Compound, Symmetry, Theory, Orbital-resolved DOS at EF for V 3d (eV⁻¹ per V atom), Orbital-resolved DOS at EF for Al 3p (eV⁻¹ per Al atom)
V4Al41, "F-43m, No. 216", r²SCAN, 1.03, 0.21